DFT results

| compound | case | theory | remark | result |
|---|---|---|---|---|
| gaseous ZnCl(dmp) | name: chloro(3-dimethylaminopropyl)zinc | B2GP-PLYP-D3(BJ)//ωB97X-D3(BJ) | not checked against measurements; the ion is at best metastable; a dipole-bound anion wouldn't show in this basis | adiabatic electron affinity -0.27 eV |
| gaseous CH3NCCH3 | - | ωB97M-V//ωB97X-D3(BJ) | not checked against measurements | adiabatic electron affinity 0.61 eV |
| gaseous MoCpH(CO)3 | name: tricarbonyl(cyclopentadienyl)hydridomolybdenum | ωB97M-V//ωB97X-D3(BJ) | not checked against measurements; far from the other functionals | adiabatic electron affinity including structural rearrangement of the anion 0.14 eV |
| gaseous Hf(EtCp)(NMe2)2 | name: bis(dimethylamido)(ethylcyclopentadienyl)hafnium | B2GP-PLYP-D3(BJ)//ωB97X-D3(BJ) | not checked against measurements; more diffuse functions might bind the anion more | adiabatic electron affinity 0.19 eV; first VDE of the corresponding monoanion 0.26 eV |
| gaseous Zr(NMe2) | name: (dimethylamido)zirconium | B2GP-PLYP-D3(BJ)//ωB97X-D3(BJ) | not checked against measurements; a ground state's spin is unsure; spin-contaminated | adiabatic electron affinity 0.33 eV |
| gaseous Mo(iPr)Cl4 | name: tetrachloro(isopropyl)molybdenum | ωB97M-V//ωB97X-D3(BJ) | not checked against measurements | adiabatic electron affinity 3.77 eV |
| gaseous AlHMeCl | name: chlorohydrido(methyl)aluminium | PBE0-D3(BJ)//ωB97X-D3(BJ) | not checked against measurements | adiabatic electron affinity 0.54 eV; first VDE of the corresponding monoanion 1.43 eV |
| gaseous Fe(C4H6)(CO)3 | name: (butadiene)tricarbonyliron | r²SCAN-D4//ωB97X-D3(BJ) | not checked against measurements; the double hybrid and the other functionals disagree | adiabatic electron affinity including structural rearrangement of the anion 1.05 eV; anion vertical detachment energy (after anion rearrangement) 2.80 eV |
| gaseous Hf(NMe2)4 | name: tetrakis(dimethylamido)hafnium (TDMAH) | B2GP-PLYP-D3(BJ)//ωB97X-D3(BJ) | not checked against measurements; the ion is at best metastable | adiabatic electron affinity -0.73 eV; first VDE of the corresponding monoanion 0.36 eV |
| gaseous SeMe(NHMe) | name: methyl(methylamido)selenium | B2GP-PLYP-D3(BJ)//ωB97X-D3(BJ) | not checked against measurements; the ion is at best metastable | adiabatic electron affinity EA_ad (anion fragments into a weakly bound complex) -0.08 eV; anion vertical detachment energy (anion consists of loosely bound fragments) 2.12 eV |
| gaseous WOF | name: fluorooxotungsten | B2GP-PLYP-D3(BJ)//ωB97X-D3(BJ) | not checked against measurements; a ground state's spin is unsure | adiabatic electron affinity 1.80 eV; first VDE of the corresponding monoanion 1.93 eV |
| gaseous FeH(CO)3 | name: tricarbonylhydridoiron | PBE0-D3(BJ)//ωB97X-D3(BJ) | not checked against measurements; the double hybrid and the other functionals disagree; a ground state's spin is unsure | adiabatic electron affinity 1.70 eV |
| gaseous ZnCl(NCMe) | name: (acetonitrile)chlorozinc | ωB97M-V//ωB97X-D3(BJ) | not checked against measurements | adiabatic electron affinity EA_ad (anion fragments into a weakly bound complex) 2.24 eV |
| gaseous AsH2I | name: iodoarsine | r²SCAN-D4//ωB97X-D3(BJ) | not checked against measurements | adiabatic electron affinity 1.42 eV |
| gaseous ZnEt(vinyl) | name: ethyl(vinyl)zinc | B2GP-PLYP-D3(BJ)//ωB97X-D3(BJ) | not checked against measurements; the ion is at best metastable | adiabatic electron affinity -0.41 eV; first VDE of the corresponding monoanion 0.23 eV |
| gaseous Rh(cod) | name: (1,5-cyclooctadiene)rhodium | PBE0-D3(BJ)//ωB97X-D3(BJ) | not checked against measurements; a ground state's spin is unsure | adiabatic electron affinity -0.02 eV; first VDE of the corresponding monoanion 0.26 eV |
| gaseous Ta(SH)4 | name: tetrakis(sulfanyl)tantalum | ωB97M-V//ωB97X-D3(BJ) | not checked against measurements; a ground state's spin is unsure; spin-contaminated | adiabatic electron affinity 1.49 eV; first VDE of the corresponding monoanion 1.80 eV |
| gaseous CHF3 | name: trifluoromethane | ωB97M-V//ωB97X-D3(BJ) | not checked against measurements; the ion is at best metastable | adiabatic electron affinity EA_ad (anion fragments into a weakly bound complex) -0.95 eV; anion vertical detachment energy (anion consists of loosely bound fragments) 3.34 eV |
| gaseous AlHCl2 | name: dichlorohydridoaluminium | B2GP-PLYP-D3(BJ)//ωB97X-D3(BJ) | not checked against measurements | adiabatic electron affinity 0.90 eV; first VDE of the corresponding monoanion 2.01 eV |
| gaseous GaCl(OSiMe3) | name: chloro(trimethylsiloxo)gallium | ωB97M-V//ωB97X-D3(BJ) | not checked against measurements | adiabatic electron affinity 2.96 eV |
| gaseous CF | name: carbon monofluoride | r²SCAN-D4//ωB97X-D3(BJ) | this method's mean absolute error is over its lab check's limit | adiabatic electron affinity 0.70 eV |
| gaseous GeMe3(NCO) | name: (isocyanato)trimethylgermane | ωB97M-V//ωB97X-D3(BJ) | not checked against measurements; the ion is at best metastable; a dipole-bound anion wouldn't show in this basis | adiabatic electron affinity -0.74 eV |
| gaseous SiH3(Me-amd) | name: (N,N'-dimethylacetamidinato)silane | r²SCAN-D4//ωB97X-D3(BJ) | not checked against measurements; the ion is at best metastable; a dipole-bound anion wouldn't show in this basis | adiabatic electron affinity -0.51 eV |
| gaseous CrI | name: chromium monoiodide | ωB97M-V//ωB97X-D3(BJ) | not checked against measurements; a ground state's spin is unsure | adiabatic electron affinity 1.28 eV |